[DFT-r2SCAN] CaPt (Pnma): calculated band gap = 0.00 eV
[DFT-r2SCAN] hexagonal Gd3PdAl5 (No. 189): calculated band gap = 0.00 eV